DFT results

[Au(NO3)(OH)(H2O)2]⁺(aq), square planar, singlet, ligand bound by 1 O; ligand, in any protonation state: nitrate / B3LYP-D4/C-PCM with 12 explicit outer waters / mean gold–ligand oxygen bond length 2.020 Å / average Au–OH bond length 1.965 Å / mean Au–O(water) bond distance 2.016 Å / total number of HBs donated to the outer solvating waters 4 / number of HOH···solute hydrogen bonds from the outer waters 2